Calculated properties

Se at the C position in zinc blende silicon carbide (q = +1, 1 unpaired spin) was studied in HSE06 (partly with r2SCAN force constants) + T-matrix (remark: not checked against measurements; the defect's scattering is probably a little low; a weak resonance can come from the cell's size; leaves out scattering by the defect's spin or reorientation), where its ν_res for phonon scattering equals 5.1 THz. Within rev-vdW-DF2, the reaction SiH2Cl2* → SiH2Cl* + Cl* on Rh(211) (remark: it probably has a faster way to split; the saddle is mainly another motion than the bond's breaking; further bonds break past the saddle) is found to have a length of the breaking Si-Cl bond in the transition state of 2.12 Å, a modulus of the imaginary harmonic frequency of the transition structure on a rigid slab of 73 cm-1, a q_Bader(ads) at the TS of 0.02 e and a ZPE(TS) − ZPE(reactant state) of -0.02 eV. the dissociation of adsorbed cyclo[C(CH3)(SiCl)CHCHCHCH] into adsorbed MeCp and SiCl on the Si-terminated (011) surface of PtSi (lattice parameters b < a < c) was studied in rev-vdW-DF2 (remark: not checked against measurements; the surface itself rearranges), where its ΔrE for separately adsorbed species equals 0.03 eV. Within RPBE on r2SCAN geometries, one impact of a neutral 25 eV He atom on bare W(100) slab (incident along the normal, on a line that passes 0.46 Å from W at the top and 1.80 Å from W 1.5 Å below the top, slab at 0 K, at the moment of the greatest force on the projectile) (remark: not checked against measurements; one trajectory, not a mean) is found to have a P.E. w.r.t. the resting slab and a non-interacting projectile of 20.87 eV. The (111) surface of orthorhombic titanium disilicide in Fddd, orthorhombic (outer planes as cut: Si/Si/Si/Ti at depths of 0.0/0.3/1.2/1.5 Å, axes: 4.8 × 8.3 × 8.5 Å) was studied in RPBE//rev-vdW-DF2 (remark: not checked against measurements), where its E_surf (at mid-range chemical potentials) equals 1.72 J m⁻². Within HSE06, Y at the Ta position in LiNbO3-type lithium tantalate is found to have a shortest Y–O separation, defect charge -2 of 2.14 Å and a displacement of Y from the lattice site in charge state -2 of 0.02 Å. aqueous [Zr(NH2O)(OH)3(H2O)2] (distorted pentagonal bipyramidal, singlet, ligand bound by 1 O on N and 1 amine N; ligand, in any protonation state: hydroxylamine) was studied in B3LYP-D4/C-PCM with no outer waters, where its bond length from Zr to the ligand's O on N equals 2.083 Å, its distance from the Zr center to the coordinated amine nitrogen equals 2.269 Å, its minimum Zr–OH bond distance equals 2.036 Å, its longest Zr–OH bond length equals 2.063 Å, its length of the shortest Zr–OH₂ bond equals 2.465 Å and its d_max(Zr–OH2) equals 2.537 Å. the gas-phase dissociative electron attachment e⁻ + In(C5Me5)Me → InMe + C5Me5⁻ was studied in PBE0-D3(BJ)//ωB97X-D3(BJ) (remark: not checked against measurements), where its thermodynamic energy threshold E_thr at 0 K equals -0.25 eV. the gas-phase EI fragmentation WHCl4 + e⁻ → [WHCl3]⁺ + Cl + 2e⁻ was studied in ωB97M-V//ωB97X-D3(BJ) (remark: not checked against measurements), where its thermodynamic energy threshold E_thr at 0 K equals 11.13 eV. the second transition state in the aqueous cleavage of the Ge-S bond of Ge(OH)3-SGeH3 (a cluster model of sulfur-passivated germanium) by H3PO4 (3 further explicit waters, etchant at 1 mol/L, associative path; at this point: Ge-S breaks and H transfer) was studied in ωB97M-V/SMD//B3LYP-D4, where its Wiberg bond index (WBI) for the Ge-S bond to the departing group equals 0.14, its net atomic charge of the germanium centre from intrinsic atomic orbitals equals 1.76 e and its IAO partial charge of the leaving sulfur atom equals -0.81 e. Within PBEsol on r2SCAN geometries, the γ-line for a rigid shift of 1/3[-12-10] on the (10-10) plane of hexagonal ruthenium in P63/mmc, hexagonal (ε∥ = +2% (biaxial, in-plane, tension positive)) (remark: not checked against measurements) is found to have an unstable SFE with out-of-plane relaxation only of 1365 mJ/m². Within binary-encounter-Bethe (BEB) theory on Hartree-Fock orbitals with an ωB97M-V threshold, gaseous SO2Br2 (name: dibromodioxosulfur) (remark: not checked against measurements) is found to have an electron-impact ionization rate constant (Maxwellian EEDF, Te = 2 eV) of 1.5e-16 m³/s, an electron-impact ionization rate constant (Maxwellian EEDF, Te = 3 eV) of 1.6e-15 m³/s, an electron-impact ionization rate constant (Maxwellian EEDF, Te = 5 eV) of 1.2e-14 m³/s and an electron-impact ionization rate constant (Maxwellian EEDF, Te = 10 eV) of 7.2e-14 m³/s. the gas-phase dissociative electron attachment e⁻ + InMe → In⁻ + CH3 was studied in B2GP-PLYP-D3(BJ)//ωB97X-D3(BJ) (remark: not checked against measurements; an atom's spin-orbit lowering may be too small), where its thermodynamic energy threshold E_thr at 0 K equals 1.94 eV. An O atom (neighbours In at 2.08 Å (which has 4 O), Zn at 2.09 Å (5 O), In at 2.11 Å (5 O), In at 2.52 Å (6 O)) in amorphous indium gallium zinc oxide with an atomic ratio of In:Ga:Zn = 10:1:1 (defect-free quenched configuration #3, spectral broadening 1 eV, measured ZnO peak used as the energy calibration standard) was studied in r2SCAN with half a core hole (remark: such values missed their lab check; a learned potential made the glass), where its photon energy at which the O K-edge absorption cross section first reaches 0.25 Mb equals 531.09 eV, its normalized first moment of the O K-edge XAS spectrum over 528–548 eV equals 538.28 eV, its O K-edge XANES peak energy (peak 1 of 4) equals 533.1 eV, its position of the 2nd of 4 oxygen K-edge absorption peaks equals 536.3 eV, its photon energy at the 3rd of 4 O K-edge absorption maxima equals 543.2 eV and its position of the 4th of 4 absorption peaks at the O K edge equals 547.3 eV. gaseous TaH(OEt)4 was studied in PBE0-D3(BJ), where its electric dipole moment equals 0.85 D, its ε_HOMO equals -7.20 eV, its theoretical HOMO–LUMO gap equals 7.01 eV, its zero-point vibrational energy equals 758.9 kJ/mol, its standard molar entropy at 298 K equals 605 J/(mol K) and its harmonic wavenumber of the strongest infrared band equals 1181 cm-1. Within r2SCAN+rVV10//rev-vdW-DF2, the SiI2OH* → SiI2* + OH* step on ruthenium/silicon-terminated CsCl-type RuSi(110) (remark: the same calculation in rev-vdW-DF2 missed its lab check; the top lies below the separated reactants or products) is found to have an activation energy (Ea) relative to the adsorbed reactant state of 1.42 eV. Within r2SCAN, an interstitial vanadium atom in diamond-cubic germanium (at the global minimum of its migration energy profile) (remark: this method missed its lab check) is found to have a min eig(Pij), elastic dipole tensor, q = +1, EF − E_VBM = 0 (positive for expansion) of 4.7 eV, an intermediate principal double-force moment of the defect (elastic dipole, positive = expansive), charge +1, Fermi level at the top of the valence band of 6.0 eV and a largest principal value of the elastic dipole tensor in charge state +1 with the Fermi level at the VBM (positive for lattice expansion) of 6.0 eV. Within a collision-limit estimate on r2SCAN-D4//PBE0-D3(BJ), the gas-phase reaction GeFCl3 → GeFCl2 + Cl (remark: not checked against measurements) is found to have a maximum possible log10 k∞ at 200 °C, k∞ in s⁻¹ of -23.0, a maximum possible log10 k∞ at 300 °C, k∞ in s⁻¹ of -15.9 and a maximum possible log10 k∞ at 400 °C, k∞ in s⁻¹ of -10.9. Within harmonic transition-state theory on rev-vdW-DF2, the reaction TaCp(CO)4* → Ta(cyclo[CCHCHCHCH])(CO)4* + H* on Al-terminated Al3Ta(110) (remark: this method missed its lab check on barriers) is found to have a log10 of the forward rate constant in s⁻¹ at 200 °C of -1.0, a log10 of the forward rate constant in s⁻¹ at 300 °C of 1.6, a log10 of the forward rate constant in s⁻¹ at 400 °C of 3.4, a log10 of the reverse rate constant in s⁻¹ at 300 °C, per site at unit coverages of -1.3 and a log10 γ at 300 °C, γ = reaction probability per gas-surface collision of -9.6. Within HSE06 (partly with r2SCAN force constants) + T-matrix and Boltzmann transport, an interstitial Fe atom in bixbyite indium(III) oxide in Ia-3, cubic (+2 charge state with 4 unpaired e⁻, excluding scattering by free carriers) (remark: the same calculation in r2SCAN missed its lab check on dopants that give free carriers; the defect's scattering is probably a little low; leaves out scattering by the defect's spin or reorientation; may not be converged in the phonon mesh; rough, as an atom is too loosely held to be harmonic; rough, as it relaxed to another structure than r2SCAN's; that move may be an artifact of one k-point) is found to have a phonon thermal conductivity at 300 K and a defect density of 1 × 10¹⁷ cm⁻³ of 12.7 W m-1 K-1, a κph (T = 300 K, n_def = 1 × 10¹⁸ cm⁻³) of 12.5 W m-1 K-1, a lattice thermal conductivity κl (300 K, 1e19 defects/cm³) of 10.9 W m-1 K-1 and a κ_latt(300 K) at a defect concentration of 1×10²⁰ cm⁻³ of 7.03 W m-1 K-1. Within transition-state theory on ωB97M-V//r2SCAN+rVV10, the etch step (*O)2Si(OH)2 + HF(g) + H2O(g) → (*O)SiF(OH)2 + *OH + H2O(g) (HF breaking the Si-O back bond, with H2O as the proton's relay) on silanol-terminated alpha-quartz SiO2 (0001) surface, 9.7 OH nm⁻², all geminal (surface area of 1.44 nm² per cell) (remark: r2SCAN+rVV10 missed its lab check on barriers; the products lie above the transition state) is found to have a log10 of the rate constant (s⁻¹) from the adsorbed state at 25 °C of -13.4, a log10 of the rate constant (s⁻¹) from the adsorbed state at 250 °C of -2.9 and a log10 of the rate constant (s⁻¹) from the adsorbed state at 600 °C of 2.7. gaseous SnCl3(NEtMe) (name: trichloro(ethylmethylamido)tin) was studied in binary-encounter-Bethe (BEB) theory on Hartree-Fock orbitals with an ωB97M-V threshold (remark: not checked against measurements), where its total electron-impact ionization cross section Q_ion(10 eV) equals 0.165 Å², its total electron-impact ionization cross section Q_ion(12 eV) equals 0.473 Å², its total electron-impact ionization cross section Q_ion(15 eV) equals 2.22 Å², its total electron-impact ionization cross section Q_ion(20 eV) equals 7.24 Å², its total electron-impact ionization cross section Q_ion(30 eV) equals 14.5 Å² and its total electron-impact ionization cross section Q_ion(50 eV) equals 20.6 Å². Within r2SCAN, a substrate-free layer, 0.72 nm thick, parallel to the (100) plane of cubic nickel monoaluminide in Pm-3m, cubic (5 atomic layers, Al-terminated on both sides, ordered F adlayer of 6.1 atoms/nm² on the top surface) is found to have a relaxed interlayer spacing d_1,2 (layers numbered from the top) of 1.307 Å, a relaxed interlayer spacing d_2,3 (layers numbered from the top) of 1.516 Å and a relaxed interlayer spacing d_3,4 (layers numbered from the top) of 1.498 Å. Within r2SCAN+rVV10, the reaction Mg-O + H2O → Mg-OH + H-O of one molecule with one Mg-O bond in MgAl2O4 (amorphous) (at one 2.14 Å bond picked for a low product, with the attacked Mg bonded to 5 O, and the leaving O to 2 Al and 2 Mg at angles of 106°, 116° and 130° to the bond) (remark: not checked against measurements; a learned potential made the glass; other bonds change too; the search is unsure in glasses with a metal; includes a lasting rearrangement of the glass) is found to have an energy of the unreacted molecule adjacent to the bond vs. the isolated molecule and guest-free glass of -0.42 eV.